the oxidation of SiF<sub>3</sub>-H at its Si-H bond by NH<sub>3</sub>-containing aqueous H<sub>2</sub>O<sub>2</sub> (3 further explicit waters, etchant at 1 mol/L, its parts already together, multistep oxidation) was studied in DLPNO-CCSD(T)/CBS//B3LYP-D4 plus ωB97M-V/SMD solvation (remark: this method missed its lab check; no saddle was found, so a constrained structure stands in for it), where its activation free energy ΔG‡ from the isolated reactants to TS1 at 25 °C (H transfer with formation of the Si-O bond) equals 34.0 kJ/mol.
Within ωB97M-V/SMD//B3LYP-D4, Y–O bond cleavage by F⁻ in the yttrium silicate cluster model Y(OH)<sub>2</sub>(H<sub>2</sub>O)-OSi(OH)<sub>3</sub> in aqueous solution (3 further explicit waters, etchant at 1 mol/L, a path on which the metal first binds the new group) (remark: this method missed its lab check; includes the metal's uptake of water; the metal may hold too few waters; forms with a further bridge, which can be much lower, were left out) is found to have a first transition-state free energy referenced to the reactants at infinite separation (yttrium–fluorine bond formation, 25 °C) of -18.6 kJ/mol, a ΔG of the intermediate vs. separated reactants (bond intact, new ligand other than H2O on the metal, 25 °C) of -53.4 kJ/mol, a Gibbs free energy of TS2 (Y–O bond cleavage) relative to the separated reactants at 25 °C of -19.7 kJ/mol and a relative free energy of the product complex (PC) at 25 °C, with the sum of the isolated reactants set to zero of -44.0 kJ/mol.